Calculated properties

Pt3CaP [P4mm] by r²SCAN => mean Bader basin volume (Ca) 12.4 Å³, mean Bader basin volume (Pt) 20.5 Å³, mean Bader basin volume (P) 13.4 Å³
Hf2ScCa3P6 [C2/m] by r²SCAN => mean Bader basin volume (Ca) 13.3 Å³, mean Bader basin volume (Sc) 10.7 Å³, mean Bader basin volume (Hf) 13.4 Å³, mean Bader basin volume (P) 29.4 Å³
IrRhLaSb2 [P4/nmm] by r²SCAN => mean Bader basin volume (La) 22.3 Å³, mean Bader basin volume (Rh) 21.0 Å³, mean Bader basin volume (Ir) 24.0 Å³, mean Bader basin volume (Sb) 21.2 Å³
KNaHgTe2 [I-4m2] by r²SCAN+rVV10 => mean Bader basin volume (K) 24.6 Å³, mean Bader basin volume (Na) 9.1 Å³, mean Bader basin volume (Hg) 31.0 Å³, mean Bader basin volume (Te) 49.1 Å³
Sc6BiAs2Se3 [C2/m] by r²SCAN => mean Bader basin volume (Sc) 11.6 Å³, mean Bader basin volume (Bi) 36.2 Å³, mean Bader basin volume (As) 30.7 Å³, mean Bader basin volume (Se) 30.6 Å³
AlPtZr4 [I422] by r²SCAN => mean Bader basin volume (Zr) 19.2 Å³, mean Bader basin volume (Pt) 28.1 Å³, mean Bader basin volume (Al) 18.1 Å³
PbHgBr4 [C2/m] by r²SCAN+rVV10 => mean Bader basin volume (Pb) 25.2 Å³, mean Bader basin volume (Hg) 21.5 Å³, mean Bader basin volume (Br) 36.5 Å³
ScCo2Ge2 [I4/mmm] by r²SCAN => mean Bader basin volume (Sc) 11.5 Å³, mean Bader basin volume (Co) 13.2 Å³, mean Bader basin volume (Ge) 17.5 Å³
CeSe4Cl6 [P-1] by r²SCAN+rVV10 => mean Bader basin volume (Ce) 17.5 Å³, mean Bader basin volume (Se) 26.1 Å³, mean Bader basin volume (Cl) 32.3 Å³
IrSc2Si2 [P4/mbm] by r²SCAN => mean Bader basin volume (Sc) 10.9 Å³, mean Bader basin volume (Ir) 25.8 Å³, mean Bader basin volume (Si) 17.5 Å³
Sn4Pd15Y [P4/mmm] by r²SCAN => mean Bader basin volume (Y) 13.1 Å³, mean Bader basin volume (Pd) 16.6 Å³, mean Bader basin volume (Sn) 15.6 Å³
In3Se [Cmmm] by r²SCAN+rVV10 => mean Bader basin volume (In) 25.8 Å³, mean Bader basin volume (Se) 28.7 Å³
PtAuZn2 [P4/mmm] by r²SCAN => mean Bader basin volume (Pt) 18.5 Å³, mean Bader basin volume (Au) 19.4 Å³, mean Bader basin volume (Zn) 10.9 Å³
Nb3Sc2Si4 [Pnma] by r²SCAN => mean Bader basin volume (Sc) 11.2 Å³, mean Bader basin volume (Nb) 15.6 Å³, mean Bader basin volume (Si) 20.5 Å³
LaK2RbCl6 [R3] by r²SCAN+rVV10 => mean Bader basin volume (Rb) 28.2 Å³, mean Bader basin volume (K) 21.6 Å³, mean Bader basin volume (La) 21.1 Å³, mean Bader basin volume (Cl) 38.3 Å³
AlI4 [P-1] by r²SCAN+rVV10 => mean Bader basin volume (Al) 7.0 Å³, mean Bader basin volume (I) 51.4 Å³
Co4Yb5Si14 [P21/c] by r²SCAN => mean Bader basin volume (Yb) 14.5 Å³, mean Bader basin volume (Co) 13.4 Å³, mean Bader basin volume (Si) 17.2 Å³
Sn3Ti5Se [P63/mcm] by r²SCAN => mean Bader basin volume (Ti) 12.2 Å³, mean Bader basin volume (Sn) 27.9 Å³, mean Bader basin volume (Se) 20.6 Å³
Ga2Pt2Na [P4/mbm] by r²SCAN => mean Bader basin volume (Na) 8.5 Å³, mean Bader basin volume (Pt) 23.4 Å³, mean Bader basin volume (Ga) 12.7 Å³
Y2LaSe4 [Cmcm] by r²SCAN+rVV10 => mean Bader basin volume (La) 22.7 Å³, mean Bader basin volume (Y) 15.4 Å³, mean Bader basin volume (Se) 33.6 Å³
CdSb2 [I4122] by r²SCAN+rVV10 => mean Bader basin volume (Cd) 25.1 Å³, mean Bader basin volume (Sb) 34.6 Å³
LaMgInSn [Pmmm] by r²SCAN => mean Bader basin volume (La) 24.6 Å³, mean Bader basin volume (Mg) 11.0 Å³, mean Bader basin volume (In) 34.2 Å³, mean Bader basin volume (Sn) 37.7 Å³
FeMnY [Imma] by r²SCAN => mean Bader basin volume (Y) 16.3 Å³, mean Bader basin volume (Mn) 19.0 Å³, mean Bader basin volume (Fe) 19.7 Å³
melilite-type MgSr2Si2O7 by r²SCAN => mean Bader basin volume (Sr) 17.1 Å³, mean Bader basin volume (Mg) 5.0 Å³, mean Bader basin volume (Si) 2.9 Å³, mean Bader basin volume (O) 17.3 Å³